Calculated properties

According to r²SCAN, YbMgF4 (space group C2/c) has a N(E<sub>F</sub>) of 0.25 per eV per atom. At the r2SCAN+rVV10 level, K<sub>2</sub>BaHgAs<sub>2</sub> (space group Pmc2<sub>1</sub>) shows a N(E<sub>F</sub>) of 0.012 per eV per atom. According to r²SCAN, HfZr<sub>2</sub>Pd<sub>4</sub>P<sub>4</sub> (space group Pm) has a N(E<sub>F</sub>) of 0.10 per eV per atom. At the r²SCAN level, Y2Co2NiB6 (space group Cmmm) shows a N(E<sub>F</sub>) of 0.33 per eV per atom. At the r2SCAN+rVV10 level, Ag3Pd3Te8 (space group R-3m) shows a N(E<sub>F</sub>) of 0.69 per eV per atom. According to r²SCAN, SrCo<sub>2</sub>SbN (space group Cmcm) has a N(E<sub>F</sub>) of 0.27 per eV per atom. According to r²SCAN, Pd<sub>6</sub>Ag<sub>2</sub>Au (space group Fmmm) has a N(E<sub>F</sub>) of 0.95 per eV per atom. According to r2SCAN+rVV10, Ba<sub>3</sub>Pd<sub>4</sub>Sb<sub>4</sub> (space group Pmmm) has a N(E<sub>F</sub>) of 0.30 per eV per atom. At the r²SCAN level, 4H-Ag shows a N(E<sub>F</sub>) of 0.26 per eV per atom. According to r²SCAN, AuInGa<sub>4</sub> (space group C2/m) has a N(E<sub>F</sub>) of 0.38 per eV per atom. According to r²SCAN, RhPtAuIn (space group Pmmm) has a N(E<sub>F</sub>) of 0.82 per eV per atom. According to r²SCAN, LaCu<sub>2</sub>Zn (space group R-3m) has a N(E<sub>F</sub>) of 0.62 per eV per atom. At the r²SCAN level, HfTiNi (space group Cmcm) shows a N(E<sub>F</sub>) of 0.73 per eV per atom. At the r²SCAN level, Y<sub>3</sub>Ni<sub>3</sub>Zn (space group Cmcm) shows a N(E<sub>F</sub>) of 0.59 per eV per atom. According to r²SCAN, Cr<sub>4</sub>MnGa (space group C2/m) has a N(E<sub>F</sub>) of 0.74 per eV per atom. At the r²SCAN level, Y<sub>3</sub>Pd<sub>4</sub>Sn (space group Pm) shows a N(E<sub>F</sub>) of 0.52 per eV per atom. According to r²SCAN, Na<sub>4</sub>Mn<sub>3</sub>PaSe<sub>8</sub> (space group R-3m) has a N(E<sub>F</sub>) of 0.20 per eV per atom. At the r²SCAN level, B20 PtAl (space group P213) shows a N(E<sub>F</sub>) of 0.14 per eV per atom. At the r²SCAN level, Ba<sub>3</sub>LaTi<sub>2</sub>O<sub>9</sub> (space group P-3m1) shows a N(E<sub>F</sub>) of 0.35 per eV per atom. According to r²SCAN, Fe<sub>2</sub>Co<sub>3</sub>Ge (space group P-3m1) has a N(E<sub>F</sub>) of 0.21 per eV per atom. At the r²SCAN level, Hf2NiSi (space group P21/m) shows a N(E<sub>F</sub>) of 0.62 per eV per atom. According to r²SCAN, Pt4Zn3In (space group I4/mmm) has a N(E<sub>F</sub>) of 0.20 per eV per atom. According to r²SCAN, LaHgSi (space group Cmcm) has a N(E<sub>F</sub>) of 0.42 per eV per atom. According to r²SCAN, La<sub>3</sub>Mg<sub>2</sub>Al (space group P-3m1) has a N(E<sub>F</sub>) of 0.98 per eV per atom. At the r²SCAN level, HfRuGa<sub>5</sub> (space group P4/mmm) shows a N(E<sub>F</sub>) of 0.36 per eV per atom. According to r²SCAN, CeRuIn (space group C2/m) has a N(E<sub>F</sub>) of 0.67 per eV per atom. At the r²SCAN level, Y<sub>2</sub>Pt<sub>4</sub>SnSi<sub>3</sub> (space group P-4m2) shows a N(E<sub>F</sub>) of 0.51 per eV per atom. At the r²SCAN level, Zr<sub>3</sub>Cu<sub>2</sub>Zn<sub>9</sub> (space group Immm) shows a N(E<sub>F</sub>) of 0.40 per eV per atom. According to r²SCAN, KTl3(CO3)4 (space group R32) has a N(E<sub>F</sub>) of 0.22 per eV per atom. At the r2SCAN+U level, Na3Mn4F12 (space group Im-3) shows a N(E<sub>F</sub>) of 0.18 per eV per atom. According to r²SCAN, Mg6Rh (space group Cmcm) has a N(E<sub>F</sub>) of 0.43 per eV per atom. According to r²SCAN, Y<sub>6</sub>FeSn<sub>2</sub> (space group P-62m) has a N(E<sub>F</sub>) of 0.32 per eV per atom.